Task: estimate the HSE12 result for a (010)-oriented triclinic PS4Sr surface (P-1) (film thickness 12.7 Å).
Answer: E_vac − E_CBM 3.55 eV